{"formula": "Ba4SnTeI2", "sg": "P2/m", "xc": "r2SCAN+rVV10", "tellurium 5s occupation number per atom": 1.9, "occupied Te 5s band center relative to the Fermi level [eV]": -11.38, "tellurium 5p occupation number per atom": 5.4, "occupied Te 5p band center relative to the Fermi level [eV]": -3.08, "iodine 5p occupation number per atom": 5.7, "occupied I 5p band center relative to the Fermi level [eV]": -4.89}
{"formula": "BaHgS2", "sg": "Pmc2_1", "xc": "r2SCAN+rVV10", "barium 5p occupation number per atom": 6.0, "barycentre of the filled part of the Ba 5p band referenced to the valence band edge E_v [eV]": -11.98, "mercury 5d occupation number per atom": 9.9, "barycentre of the filled part of the Hg 5d band referenced to the valence band edge E_v [eV]": -6.43, "sulfur 3p occupation number per atom": 5.2, "barycentre of the filled part of the S 3p band referenced to the valence band edge E_v [eV]": -1.71}
{"formula": "Mo2PdPt3", "sg": "Pmm2", "xc": "r2SCAN", "molybdenum 4d occupation number per atom": 5.1, "occupied Mo 4d band center relative to the Fermi level [eV]": -3.04, "palladium 4d occupation number per atom": 9.2, "occupied Pd 4d band center relative to the Fermi level [eV]": -3.64, "platinum 5d occupation number per atom": 8.8, "occupied Pt 5d band center relative to the Fermi level [eV]": -4.08}
{"formula": "Li6Zr6HCl18", "sg": "P1", "xc": "r2SCAN", "zirconium 4d occupation number per atom": 2.8, "barycentre of the filled part of the Zr 4d band referenced to the valence band edge E_v [eV]": -2.35, "hydrogen 1s occupation number per atom": 1.0, "barycentre of the filled part of the H 1s band referenced to the valence band edge E_v [eV]": -5.52, "chlorine 3p occupation number per atom": 5.5, "barycentre of the filled part of the Cl 3p band referenced to the valence band edge E_v [eV]": -4.57}
{"formula": "BaScIn2", "sg": "P4/mmm", "xc": "r2SCAN", "indium 5p occupation number per atom": 2.6, "occupied In 5p band center relative to the Fermi level [eV]": -1.94}
{"formula": "AgAuBi", "sg": "F-43m", "xc": "r2SCAN", "bismuth 6p occupation number per atom": 3.5, "occupied Bi 6p band center relative to the Fermi level [eV]": -3.21}
{"formula": "BiCu2Se3", "sg": "C2/m", "xc": "r2SCAN+rVV10", "bismuth 6s occupation number per atom": 1.9, "occupied Bi 6s band center relative to the Fermi level [eV]": -10.63, "bismuth 6p occupation number per atom": 2.4, "copper 3d occupation number per atom": 9.7, "occupied Cu 3d band center relative to the Fermi level [eV]": -2.37, "selenium 4p occupation number per atom": 4.6}
{"formula": "Rh4AgIn5", "sg": "P4/mmm", "xc": "r2SCAN", "rhodium 4d occupation number per atom": 8.5, "occupied Rh 4d band center relative to the Fermi level [eV]": -2.50, "silver 4d occupation number per atom": 9.8, "occupied Ag 4d band center relative to the Fermi level [eV]": -5.57, "indium 5s occupation number per atom": 1.0, "occupied In 5s band center relative to the Fermi level [eV]": -6.95}
{"formula": "Ra2CeNbO6", "sg": "C2/m", "xc": "r2SCAN+U", "cerium 5d occupation number per atom": 1.2, "barycentre of the filled part of the Ce 5d band referenced to the valence band edge E_v [eV]": -5.05, "cerium 4f occupation number per atom": 1.3, "barycentre of the filled part of the Ce 4f band referenced to the valence band edge E_v [eV]": -0.48, "niobium 4d occupation number per atom": 2.5, "barycentre of the filled part of the Nb 4d band referenced to the valence band edge E_v [eV]": -5.97}
{"formula": "LaHfRh", "sg": "P4/nmm", "xc": "r2SCAN", "rhodium 4d occupation number per atom": 8.3, "occupied Rh 4d band center relative to the Fermi level [eV]": -2.98}
{"formula": "Ba8PdP2", "sg": "C2/m", "xc": "r2SCAN", "barium 5p occupation number per atom": 6.0, "occupied Ba 5p band center relative to the Fermi level [eV]": -14.43, "palladium 4d occupation number per atom": 9.7, "occupied Pd 4d band center relative to the Fermi level [eV]": -2.73, "phosphorus 3p occupation number per atom": 5.0, "occupied P 3p band center relative to the Fermi level [eV]": -1.80}
{"formula": "C13H12Cl2N2OZn", "sg": "P-1", "xc": "r2SCAN+rVV10", "carbon 2p occupation number per atom": 2.7, "barycentre of the filled part of the C 2p band referenced to the valence band edge E_v [eV]": -4.78, "oxygen 2p occupation number per atom": 4.1, "barycentre of the filled part of the O 2p band referenced to the valence band edge E_v [eV]": -4.70, "chlorine 3p occupation number per atom": 5.7, "barycentre of the filled part of the Cl 3p band referenced to the valence band edge E_v [eV]": -1.36}
{"formula": "ZrTi2Pd4Sb4", "sg": "I-42m", "xc": "r2SCAN", "zirconium 4d occupation number per atom": 3.0, "barycentre of the filled part of the Zr 4d band referenced to the valence band edge E_v [eV]": -2.32, "titanium 3d occupation number per atom": 2.8, "barycentre of the filled part of the Ti 3d band referenced to the valence band edge E_v [eV]": -1.75, "palladium 4d occupation number per atom": 9.2, "barycentre of the filled part of the Pd 4d band referenced to the valence band edge E_v [eV]": -3.82}
{"formula": "Ba3Pd4As4", "sg": "C2/m", "xc": "r2SCAN", "arsenic 4p occupation number per atom": 4.0, "occupied As 4p band center relative to the Fermi level [eV]": -2.98}
{"formula": "TaPd12Cu6", "sg": "R-3", "xc": "r2SCAN", "tantalum 5d occupation number per atom": 3.5, "occupied Ta 5d band center relative to the Fermi level [eV]": -3.57, "palladium 4d occupation number per atom": 9.4, "occupied Pd 4d band center relative to the Fermi level [eV]": -2.86, "copper 3d occupation number per atom": 9.8, "occupied Cu 3d band center relative to the Fermi level [eV]": -2.25}
{"formula": "PbOs(PO4)2", "sg": "C2/m", "xc": "r2SCAN", "lead 6s occupation number per atom": 2.0, "barycentre of the filled part of the Pb 6s band referenced to the valence band edge E_v [eV]": -6.92, "lead 6p occupation number per atom": 0.7, "barycentre of the filled part of the Pb 6p band referenced to the valence band edge E_v [eV]": -5.46, "osmium 5d occupation number per atom": 5.7, "barycentre of the filled part of the Os 5d band referenced to the valence band edge E_v [eV]": -3.80}
{"formula": "W2SiP", "sg": "P4mm", "xc": "r2SCAN", "tungsten 5d occupation number per atom": 5.2, "occupied W 5d band center relative to the Fermi level [eV]": -3.30, "silicon 3p occupation number per atom": 2.7, "occupied Si 3p band center relative to the Fermi level [eV]": -4.74, "phosphorus 3p occupation number per atom": 3.4, "occupied P 3p band center relative to the Fermi level [eV]": -5.55}
{"formula": "Cs2RbPu3F12", "sg": "R-3m", "xc": "r2SCAN+U", "plutonium 5f occupation number per atom": 5.2, "barycentre of the filled part of the Pu 5f band referenced to the valence band edge E_v [eV]": -0.60, "fluorine 2p occupation number per atom": 5.6, "barycentre of the filled part of the F 2p band referenced to the valence band edge E_v [eV]": -5.32}
{"formula": "LaCoAl2", "sg": "Cmcm", "xc": "r2SCAN", "aluminum 3p occupation number per atom": 2.1, "occupied Al 3p band center relative to the Fermi level [eV]": -2.95}
{"formula": "Ba2LaAg", "sg": "P4mm", "xc": "r2SCAN", "silver 4d occupation number per atom": 9.8, "occupied Ag 4d band center relative to the Fermi level [eV]": -4.90}
{"formula": "SrScCu2", "sg": "P4/mmm", "xc": "r2SCAN", "scandium 3d occupation number per atom": 2.0, "occupied Sc 3d band center relative to the Fermi level [eV]": -1.79, "copper 3d occupation number per atom": 9.8, "occupied Cu 3d band center relative to the Fermi level [eV]": -3.14}
{"formula": "Tl2HgSiS4", "sg": "I-42m", "xc": "r2SCAN+rVV10", "sulfur 3p occupation number per atom": 4.7, "barycentre of the filled part of the S 3p band referenced to the valence band edge E_v [eV]": -2.43}
{"formula": "LiGa2NbO6", "sg": "C2/c", "xc": "r2SCAN", "gallium 4s occupation number per atom": 0.5, "barycentre of the filled part of the Ga 4s band referenced to the valence band edge E_v [eV]": -5.59, "gallium 4p occupation number per atom": 0.7, "barycentre of the filled part of the Ga 4p band referenced to the valence band edge E_v [eV]": -3.40, "niobium 4d occupation number per atom": 2.5, "barycentre of the filled part of the Nb 4d band referenced to the valence band edge E_v [eV]": -3.49}
{"formula": "Ba4Pt2I", "sg": "R-3m", "xc": "r2SCAN+rVV10", "barium 5p occupation number per atom": 6.0, "occupied Ba 5p band center relative to the Fermi level [eV]": -14.14, "platinum 5d occupation number per atom": 9.5, "occupied Pt 5d band center relative to the Fermi level [eV]": -2.94, "iodine 5p occupation number per atom": 5.7, "occupied I 5p band center relative to the Fermi level [eV]": -4.72}